[PBEsol] Al₂Sc₃N₅ (Immm) (remark: doubtful): static εr = 54.2
[optB88-vdW] CdSn4SeTe4 (I4mm): formation enthalpy = -0.33 eV/atom